1. Si(001)-2×1 with all other surface sites capped by H, band of the C-Si stretch of SiH2 bonded to C and Cl (mixed with the Si-C stretch of C bonded to four Si; one mode per cell) at the reacting site after the step SiH2Cl2(g) → SiH2Cl* + Cl* (at the two atoms of one dimer (bare Si and bare C)), 2.4 nm² cell: r²SCAN+rVV10 (remark: the product may have lower forms) d_avg of the bonds involved in the stretching mode 1.888 angstrom, Cartesian IFC between the bonded atoms in the bond direction 11.5 eV/Å², share of the assigned vibration in the band 65 %
2. α-cristobalite SiO2(101) surface with 4.9 single silanol groups per nm², band of the O-H stretch of hydrogen-bonded OH bonded to Si (the highest in wavenumber of 4 such; one mode per cell) at the reacting site before the step Si-O-H* + HfCl4 → Si-O-HfCl3* + HCl (earlier: SiCl4 binds at O-H and loses Cl as HCl, then H2O replaces the grafted group's Cl with OH, releasing HCl (three times)), 1.6 nm² cell: r²SCAN+rVV10 d_avg of the bonds involved in the stretching mode 0.970 angstrom, Cartesian IFC between the bonded atoms in the bond direction 45.8 eV/Å², H···O hydrogen-bond length 2.02 angstrom
3. Mo(110) with no preadsorbed species, band of the Mo-N stretch of NH2 bonded to Mo and N (mixed with the skeletal bend at NH bonded to two Mo and N; antisymmetric Mo-N stretch of NH bonded to two Mo and N; one mode per cell) at the reacting site after the step N2H4 → NHNH2* + H* (N2H4 dissociates at a bond to H), 1.1 nm² cell: r²SCAN+rVV10 (remark: the product may have lower forms) d_avg of the bonds involved in the stretching mode 2.274 angstrom, Cartesian IFC between the bonded atoms in the bond direction 5.1 eV/Å², share of the assigned vibration in the band 29 %
4. amorphous Si3N4 at surface coverages of 4.3 nm⁻² for NH2 and 4.3 nm⁻² for NH, band of the symmetric N-H stretch of hydrogen-bonded NH2 bonded to Si (one mode per cell) at the reacting site after the step N-H* + SiMe3(NMe2) → N-SiMe3* + HNMe2, 1.2 nm² cell: rev-vdW-DF2 (remark: one small patch, and a learned potential made the glass; the product may have lower forms) d_avg of the bonds involved in the stretching mode 1.024 angstrom
5. hydroxylated m-HfO2(001) with 7.6 bridging OH/nm², band of the O-H stretch of hydrogen-bonded OH bonded to two Hf (the lower in wavenumber of 2 such; one mode per cell) at the reacting site after the step O-H* + MoO2Cl2 → O-MoO2Cl* + HCl, 1.1 nm² cell: rev-vdW-DF2 (remark: the product may have lower forms) d_avg of the bonds involved in the stretching mode 1.019 angstrom
6. Ru(0001), with a quarter layer of O in hcp hollows (2×2), band of the C-C stretch of CH bonded to two C and Pt (mixed with the bend of CH bonded to two C and Pt; the 3rd highest in wavenumber of 4 such; one mode per cell) at the reacting site after the step Pt(MeCp)Me3 → C9H15Pt* + H* (Pt(MeCp)Me3 dissociates at a C-H bond of the ring's methyl), 1.0 nm² cell: GGA-PBEsol (remark: the product may have lower forms) d_avg of the bonds involved in the stretching mode 1.457 angstrom
7. amorphous InGaZnO4 surface carrying 6.9 × 10¹⁴ OH/cm², band of the C-N stretch of NH bonded to C and Si (mixed with the rock of CH3 bonded to C; Si-N stretch of NH bonded to C and Si; one mode per cell) at the reacting site before the step O-SiH2(NHtBu)* + H2O → O-SiH2(OH)* + tBuNH2 (earlier: SiH2(NHtBu)2 binds at O-H and loses NHtBu as tBuNH2), 1.2 nm² cell: r²SCAN+rVV10 (remark: one small patch, and a learned potential made the glass) d_avg of the bonds involved in the stretching mode 1.481 angstrom, Cartesian IFC between the bonded atoms in the bond direction 15.1 eV/Å², share of the assigned vibration in the band 39 %
8. hydroxylated α-Al2O3(0001), with 15.3 bridging OH per nm², band of the O-H stretch of hydrogen-bonded OH bonded to two Al and Ru (one mode per cell) at the reacting site after the step Ru(dmbd)(CO)3 → Ru(dmbd)(CO)2* + CO (dmbd = 2,3-dimethylbutadiene), 1.4 nm² cell: r²SCAN+rVV10 (remark: the product may have lower forms) d_avg of the bonds involved in the stretching mode 0.982 angstrom, Cartesian IFC between the bonded atoms in the bond direction 40.6 eV/Å², H···O hydrogen-bond length 2.04 angstrom